N on O's site next to Si on Hf's site in HfO2 in Pca21 (charge 0, spin 1/2, on the O site with 3 Hf at a mean 2.10 Å, about C1 symmetry, nucleus: O with 1 Si at 1.73 Å and 2 Hf at 2.19 to 2.46 Å, 2.4 Å from the atom with the most spin) was studied in HSE06 hybrid DFT (remark: this charge is never the stable one; the electron may be partly the host's own), where its ¹⁷O A-tensor eigenvalue of smallest magnitude equals -17.7 MHz, its oxygen-17 hyperfine interaction tensor eigenvalue with the middle absolute value equals -18.2 MHz, its ¹⁷O A-tensor eigenvalue of largest magnitude equals -54.9 MHz and its A_iso^core(¹⁷O) equals 9.85 MHz.
Ti substituting for Hf in zircon-type hafnium silicate (charge +1, spin 1/2, about C1 symmetry, nucleus: O with 1 Si at 1.65 Å, 1 Ti at 2.08 Å and 1 Hf at 2.32 Å, 2.63 Å from the atom with the most spin) was studied in HSE06 hybrid DFT, where its ¹⁷O A-tensor eigenvalue of smallest magnitude equals -4.50 MHz, its oxygen-17 hyperfine interaction tensor eigenvalue with the middle absolute value equals -4.73 MHz, its ¹⁷O A-tensor eigenvalue of largest magnitude equals -17.2 MHz and its A_iso^core(¹⁷O) equals 3.29 MHz.